Computed values

- tetragonal Zr4NiP in P4/mcc, crystal structure from r2SCAN: HSE06 areal ballistic conductance for transport normal to the (001) plane 0.437 ×10¹⁵ S/m², areal ballistic conductance for transport normal to the (100) plane 0.341 ×10¹⁵ S/m², areal ballistic conductance for transport normal to the (110) plane 0.345 ×10¹⁵ S/m², areal ballistic conductance for transport normal to the (101) plane 0.418 ×10¹⁵ S/m², areal ballistic conductance for transport normal to the (111) plane 0.401 ×10¹⁵ S/m²
- an O vacancy near the interface of Al2O3 on GaN(0001), 4.8 Å into the amorphous Al2O3 from interface 1, the Ga face, (0001), of GaN against Al2O3, total charge 0, reaction: the O vacancy + H2 → 2 H on its cations: HISS (remark: one path at one site in one model; not checked against measurements) energy of the initial state with respect to the neutral site plus free H2 1.07 eV, relative energy of the transition state (zero: separated neutral site and H2 gas molecule) 2.18 eV, relative energy of the final state (zero: separated neutral site and H2 gas molecule) -0.20 eV
- Rh80Al20 in amorphous form, formed by rapid cooling of the melt: LDA on PBEsol geometries (remark: one sample is partly crystalline; a learned potential made the glass) DOS at the Fermi level 1.2 states/(eV atom)
- amorphous-phase InGaZnO4, O atom (bonded to 2 In, 1 Ga and 1 Zn at 1.90 to 2.30 Å), defect-free, melt-quenched sample 3: r2SCAN (remark: such values missed their lab check; a learned potential made the glass) NQCC C_Q for ¹⁷O 1.93 MHz, η (EFG) 0.74
- one HF molecule on free-standing monolayer h-BN with a divacancy, dissociated and chemisorbed: r2SCAN+rVV10 (remark: bonds of the sheet break open; one such state, which may not be the lowest) COM–sheet midplane separation 0.01 Å, in-plane c.m. offset from the middle of the defect 0.76 Å, Bader charge of the molecule's atoms together -0.31 e, d_min(H_mol–N_sheet) 1.07 Å, d_min(F_mol–B_sheet) 1.49 Å, F-H distance between the molecule's formerly bonded atoms 2.044 Å
- Si, N–Sb complex (N_{i}–Sb_{Si}), charge +1, spin 1/2, about Cs symmetry, nucleus: Si with 1 N at 1.77 Å and 3 Si at 2.33 to 2.44 Å, 3.04 Å from the atom with the most spin: r2SCAN on HSE06 geometries (remark: sensitive to the k-mesh; the isotropic part lacks core polarization) Fermi-contact hyperfine coupling a for silicon-29 -54.9 MHz, A_dip(²⁹Si) (A∥ = A_iso + 2A_dip) -1.76 MHz
- monoclinic ZrO2 in P21/c, H–Cl complex (H_{i}–Cl_{O}), charge-state-specific ground-state geometry: r2SCAN (remark: the supercell may bias an open shell's anisotropy; not checked against measurements) rate of change of the formation energy with equibiaxial tensile strain in (001), charge -1, Fermi level at the top of the valence band -237 meV/%, linear coefficient of E_f(ε) for uniaxial stress in the [100] direction, ε > 0 in tension, charge state -1, ε_F at the VBM -84 meV/%
- vitreous Al2SiO5, one He atom, lowest-energy interstitial site of one cell, centre 2.55 Å from the nearest pristine host atom, shortest contact with the host He···O 2.58 Å, static configuration: r2SCAN+rVV10 (remark: a learned potential made the glass) He Bader charge -0.02 e, displacement of the most displaced atom of the amorphous host 0.03 Å, strain energy E_strain of the host glass 0.00 eV
- an isolated pair of neutral Mo and Bi atoms, lowest electronic state found, positive if the Bi end is positive: scalar-relativistic r2SCAN dipole moment with the atoms 0.4 Å apart -3.53 D, dipole moment with the atoms 0.45 Å apart -2.86 D, dipole moment with the atoms 0.5 Å apart -5.55 D, dipole moment with the atoms 0.6 Å apart -0.12 D, dipole moment with the atoms 0.7 Å apart -0.21 D, dipole moment with the atoms 0.8 Å apart 0.02 D
- gas-phase reaction In(OEt)3 + NH3 → In(NH2)(OEt)2 + EtOH: transition-state theory on PBE0-D3(BJ) (remark: not checked against measurements; the saddle lies below the separated products; the reactants first form a complex; the barrier from the reactants' complex may be much higher) log10(k_obs/s⁻¹) under pseudo-first-order conditions, 100 Pa co-reactant, 200 °C 6.6, log10(k_obs/s⁻¹) under pseudo-first-order conditions, 100 Pa co-reactant, 300 °C 5.9, log10(k_obs/s⁻¹) under pseudo-first-order conditions, 100 Pa co-reactant, 400 °C 5.3
- reaction 4 CoAl(s) + [Al(N(CH3)2)3]2(g) → 6 AlN(s) + 4 Co(s) + 3 C(s) + 9 CH4(g): r2SCAN+rVV10//rev-vdW-DF2 (remark: this method missed its lab check, putting depositions too far uphill) ΔE_el for the reaction -15.72 eV, free energy change of the reaction at 200 °C, 1 bar of each gas -21.23 eV, free energy change of the reaction at 300 °C, 1 bar of each gas -22.20 eV, free energy change of the reaction at 400 °C, 1 bar of each gas -23.15 eV
- non-crystalline In–Ga–Zn oxide with [In]:[Ga]:[Zn] = 10:1:1, In atom (bonded to 5 O at 2.07 to 2.20 Å), defect-free, melt-quenched sample 2: HSE06 on r2SCAN geometries (remark: such values missed their lab check, which had only other elements; a learned potential made the glass) indium-115 quadrupolar coupling C_Q -168 MHz
- non-crystalline In–Ga–Zn oxide with [In]:[Ga]:[Zn] = 5:1:3, In atom (bonded to 6 O; 3.36 Å from the defect) at interstitial H (charge -1; as H on metal; nearest metals In at 1.8 Å, In at 2.1 Å, Zn at 2.3 Å, In at 3.2 Å and In at 3.3 Å): r2SCAN (remark: such values missed their lab check, which had only other elements; a learned potential made the glass; usually not the lowest form at this charge; includes a lasting rearrangement of the glass) indium-115 quadrupolar coupling C_Q 278 MHz, η (EFG) 0.29
- non-crystalline In–Ga–Zn oxide with [In]:[Ga]:[Zn] = 1:1:2, O atom (neighbours Ga at 1.84 Å (which has 4 O), Zn at 2.01 Å (3 O), Zn at 2.10 Å (4 O), In at 2.21 Å (6 O); 3.74 Å from the defect) at an O vacancy (charge +2; the missing O was bonded to 3 In and 1 Zn; nearest metals In at 2.1 Å, In at 2.2 Å, Zn at 2.4 Å, In at 2.8 Å and Zn at 3.5 Å): LAK ΔSCF on r2SCAN geometries (remark: not checked against measurements; a learned potential made the glass; includes a lasting rearrangement of the glass; without the cell's charged background, about 0.2 eV higher per unit of positive charge) O 1s chemical shift in binding energy, referenced to the average of all O sites in the defect-free film -0.04 eV
- BaZrO3 crystallized in a perovskite lattice, (001) epitaxial film at a biaxial misfit strain of 0%, I4/mcm phase: r2SCAN+rVV10 (remark: not checked against measurements; its symmetry isn't settled) elastic strain energy relative to the stress-free state 0.0 meV per formula unit, average in-plane normal stress (positive in tension) 0.1 GPa
- amorphous indium zinc oxide (2:1 In:Zn) with one O replaced by Cl, charge -1, as a chloride ion, with two electrons trapped near it, with Cl bonded to Zn at 2.29 Å, In at 2.50 Å, Zn at 2.64 Å: r2SCAN (remark: a learned potential made the glass; in a larger cell the conduction band may take its electrons) highest harmonic wavenumber of the defect with the host atoms frozen 291 1/cm, Bader charge q_Bader of that Cl -0.67 e